DFT results

With GGA-PBEsol, we obtain for the point defect Pd(Ni) (next to 6 Pr and 3 Zn) in PrNiZn [P-62m] (16.7% Pd) a density of states within about 0.4 eV of the Fermi level of 2.585 states/eV per atom, a spin polarisation near the Fermi level of 71.05 %, a net spin moment of the cell of 12.84 μB and a largest spin moment on one atom of 1.917 μB.